Within PBEsol+SOC, UIr2Ge2 in I4/mmm ((001) plane strained biaxially by +3%, remaining dimensions unchanged) (remark: not the ground state; doubtful) is found to have a density of states within about 0.2 eV of the Fermi level of 1.499 states/eV per atom, a largest spin moment on one atom of 1.624 μB and a largest orbital moment on one atom, in size of 2.764 μB.